## Lu2 O6 W1 (No. 19)
r2SCAN results
cohesive energy with spin-orbit coupling: 6.92 eV/atom